Computed values

formula	space group	case	method	remark	result	observed
In3NAsSb	Cm	-	LAK	-	DOS within ~0.4 eV of EF 0.133 states/eV per atom	-
rutile CrO2	P42/mnm	-	DFT (PBE)	-	formation energy from the elements -1.92 eV per atom	formation enthalpy = -582 kJ/mol (298 K)
ilmenite-type zinc metagermanate	R-3	Sb_Ge center, 1 in 8	DFT (PBE)	-	lattice parameter along the a axis 5.103 Å; cell length c 14.18 Å; average nearest-neighbor distance at the 6-coordinate dopant site 2.045 Å; ΔV/V (per-atom volumes) 3.308 %	-
PbF2 (lead fluoride)	Immm	Ga_Pb center, under +1.6% of biaxial strain in the (110) plane, 1 in 8	DFT (r2SCAN)	-	highest spin moment of any atom 0.443 μ_B	-
testibiopalladite (PdSbTe)	-	Co_Pd center, 1 in 8	DFT (PBE)	-	lattice parameter along the a axis 6.592 Å; average nearest-neighbor distance at the 6-coordinate dopant site 2.605 Å; ΔV/V (per-atom volumes) -2.068 %	-
PdSeS	Pca21	-	DFT (r2SCAN)	doubtful: it relaxed to a cell whose proportions differ from the given one's by over 8%	calculated energy gap 0.48 eV	PdSeS (PdS2 type): band gap = 0.65 eV
NbSiC2	P63mc	Si_Nb^× center, 32-atom cell	DFT (r2SCAN)	-	DOS within ~0.4 eV of EF 0.349 states/eV per atom	-
cobalt nickel silicide (CoNi2Si6)	P-3m1	(10-10) surface plane, 9.9 Å film	DFT (LDA)	doubtful	DOS within ~0.2 eV of EF 0.341 states/eV per atom	-
ordered GaAs0.8Sb0.2	Cm	Se_As center (site 2 of 4), 1 in 12	DFT (PBEsol)	doubtful: it includes the strain energy of another functional's geometry	ΔE_sub 0.15 eV	-
W2SSeTe2	P3m1	Sb_Te center (site 1 of 2), 1 in 8	DFT (LDA)	-	calculated largest Eg near the Fermi energy 0.485 eV; calculated energy separation between the highest filled and lowest empty states 0.000 eV	-
Si3Ge2C3	Fmm2	(110) surface plane, 4.7 Å film	DFT (PBEsol)	-	mean nearest-neighbour distance 1.890 Å; slab thickness d between the centres of the outermost atoms 4.504 Å; shortest interatomic distance d_min 1.769 Å	-
Cs3K9In2As6	Pm	-	DFT (PBE)	-	cell volume per atom 36.5 Å^3/atom	-